DFT-PBE gives MoMnP2 (P-3m1) (on the lattice of CrMnP2) a ⟨dNN⟩ of 2.282 Å and an average Mo-site bond length (6 nearest neighbors) of 2.410 Å.
DFT-PBEsol gives K2SeBr6 (No. 225) (under biaxial strain of +1% in the (001) plane) an energy relative to the unstrained structure of 0.330 meV per atom and an average of the two in-plane principal stresses (tension taken as positive) of 0.190 GPa.
DFT-PBEsol predicts that MnFeCo2 (P4mm) (-1% uniaxial strain along [100]) (remark: doubtful) has a cell length c of 6.993 Å, a crystallographic density Dx of 9.328 g/cm³, a ⟨dNN⟩ of 2.403 Å, a distance from cobalt to the closest atom in its first coordination shell of 2.403 Å, a longest Co–neighbour distance in the first coordination sphere of 2.457 Å and an average lateral strain of 0.166 %.
DFT-PBE predicts that AgPd6AuSn4 (No. 164) has a lowest zone-centre optic mode frequency (negative when imaginary) of 28.22 cm⁻¹.